Computed values

formula; space group; system; theory; remark; result; experiment
cotunnite-type stannous chloride; -; started as Pnma; rev-vdW-DF2; -; theoretical band gap 3.06 eV; band gap = 3.9 eV
KSbF4; C2; -; DFT-r2SCAN; -; ΘD (elastic) 203.2 K; -
Ni4FeV; #65; -; DFT-r2SCAN; doubtful; formation energy -0.09 eV/atom; -
AgBa2SbO6; #87; +1.2% uniaxial strain along [001]; SCAN0; -; theoretical band gap 3.11 eV; -